PBE+D3(BJ) run on monoclinic NbSe5Te3W3 [Cm, monoclinic], +3% biaxial strain parallel to (100) finished: mean atomic volume = 22.7 Å3/atom
GLLB-SC run on hexagonal ordered Sc0.5In0.5N [P-6m2, hexagonal], uniaxially strained by +3.6% along [0001], zero transverse strain finished: calculated E_g^dir = 1.301 eV
PBEsol run on monoclinic AuHgP2Pb [Cm, monoclinic], -3.6% strain applied along the [001] axis finished: mean atomic volume = 21.7 Å3/atom
PBEsol run on Hf2TiO6 [I4/mmm], at 4 GPa (remark: doubtful) finished: electron effective mass m* = 1.34 m0
PBEsol run on monoclinic CoNiRu [P21/m, monoclinic], +1.5% (100) biaxial strain, out-of-plane dimension fixed finished: total magnetic moment per atom = 0.54 μ_B/atom
PBEsol run on tetragonal ordered Zr0.5Hf0.5Se2 [P4/mmm, tetragonal] finished: mean atomic volume = 22.8 Å3/atom
PBE run on yttrium(III) selenide, freestanding sheet finished: enthalpy of formation = -1.84 eV/atom
LAK run on orthorhombic Fe2MnNi6Pt3 [Pmm2, orthorhombic] finished: total magnetic moment per atom = 1.35 μ_B/atom